Within r²SCAN, SrLa5N6 (C2/m) is found to have a partial DOS of Sr 4d states at EF per eV and Sr atom of 0.19, a partial DOS of La 5d states at EF per eV and La atom of 0.14, a partial DOS of La 4f states at EF per eV and La atom of 0.089 and a partial DOS of N 2p states at EF per eV and N atom of 1.19.